| crystal | symmetry | functional | calculated band gap [eV] |
|---|---|---|---|
| TiVCo2SnBi | P-4m2 | DFT-HSE06 | 1.1 |